Within r²SCAN-D4//ωB97X-D3(BJ), the gas-phase dissociative electron attachment e⁻ + TeCl(OtBu) → Te(OtBu) + Cl⁻ (remark: not checked against measurements) is found to have a reaction threshold energy from thermochemistry at 0 K of -0.81 eV.
Within PBE0-D3(BJ)//ωB97X-D3(BJ), the gas-phase dissociative ionization e⁻ + PdCl2(tmeda) → PdCl(tmeda)⁺ + Cl + 2 e⁻ (tmeda: tetramethylethylenediamine) (remark: not checked against measurements) is found to have a reaction threshold energy from thermochemistry at 0 K of 9.62 eV.
Within PBE0-D3(BJ)//ωB97X-D3(BJ), gas-phase formation of a rearranged NiPr₂⁺ ion via e⁻ + LaCl₂(NiPr₂) → LaCl₂ + NiPr₂⁺ + 2e⁻ (remark: not checked against measurements) is found to have a reaction threshold energy from thermochemistry at 0 K of 8.30 eV.
Within r²SCAN-D4//ωB97X-D3(BJ), the gas-phase dissociative ionization e⁻ + GaMe2(NMe2) → GaMe2 + NMe2⁺ (rearranged) + 2 e⁻ (remark: not checked against measurements) is found to have a reaction threshold energy from thermochemistry at 0 K of 9.17 eV.
the gas-phase dissociative ionization e⁻ + MnCp(CO)2(N2) → MnCp(CO)(N2) + CO⁺ + 2 e⁻ was studied in r²SCAN-D4//ωB97X-D3(BJ) (remark: the double hybrid and the other functionals disagree; a ground state's spin is unsure), where its reaction threshold energy from thermochemistry at 0 K equals 16.00 eV.
SbCl(NiPr₂)⁺ formation from gas-phase SbCl₂(NiPr₂) (e⁻ + SbCl₂(NiPr₂) → SbCl(NiPr₂)⁺ + Cl + 2e⁻) was studied in PBE0-D3(BJ)//ωB97X-D3(BJ) (remark: not checked against measurements), where its reaction threshold energy from thermochemistry at 0 K equals 10.09 eV.
the gas-phase dissociative electron attachment e⁻ + Co(CO)2(NO)(py) → Co(CO)2(py) + NO⁻ (py: pyridine) was studied in B2GP-PLYP-D3(BJ)//ωB97X-D3(BJ) (remark: not checked against measurements; spin-contaminated), where its reaction threshold energy from thermochemistry at 0 K equals 2.04 eV.
Within ωB97M-V//ωB97X-D3(BJ), the gas-phase dissociative ionization e⁻ + SnH(NMe2)2 → SnH(NMe2) + NMe2⁺ (rearranged) + 2 e⁻ (remark: not checked against measurements) is found to have a reaction threshold energy from thermochemistry at 0 K of 6.72 eV.
Within ωB97M-V//ωB97X-D3(BJ), the gas-phase dissociative ionization e⁻ + Hf(OMe)4(PMe3) → Hf(OMe)3(PMe3) + OCH3⁺ (rearranged) + 2 e⁻ (remark: not checked against measurements) is found to have a reaction threshold energy from thermochemistry at 0 K of 12.21 eV.
the capture of a free electron by vapor-phase Pt(CO)₃(NH₃) with dissociation to Pt(CO)₃⁻ + NH₃ was studied in CCSD(T)//ωB97X-D3(BJ) (remark: not checked against measurements), where its reaction threshold energy from thermochemistry at 0 K equals -1.03 eV.
Within CCSD(T)//ωB97X-D3(BJ), the gas-phase dissociative ionization e⁻ + Ga(NMe2)2 → Ga(NMe2) + NMe2⁺ (rearranged) + 2 e⁻ (remark: not checked against measurements) is found to have a reaction threshold energy from thermochemistry at 0 K of 6.83 eV.
Within CCSD(T)//ωB97X-D3(BJ), the electron-impact fragmentation of SnCl₃(NSi₂H₆) gas into the cation SnCl₂(NSi₂H₆)⁺ and the atomic anion Cl⁻ (remark: not checked against measurements) is found to have a reaction threshold energy from thermochemistry at 0 K of 7.99 eV.